When an O atom (bonded to 3 In; 3.69 Å from the defect) at an O vacancy holding one H (charge -1; as H on metal; the missing O was bonded to 1 In, 2 Ga and 1 Zn; nearest metals Ga at 2.0 Å, Zn at 2.0 Å, Ga at 2.2 Å, In at 2.4 Å and Zn at 3.3 Å) in amorphous InGaZnO$_4$ (a-InGaZnO$_4$) is calculated with LAK on r²SCAN geometries (remark: such values missed their lab check; a learned potential made the glass; it may ionize in a larger cell; metals trap two of the electrons, and in HSE06 such forms are almost never as stable as charge +1), the NQCC C_Q for ¹⁷O is 4.71 MHz.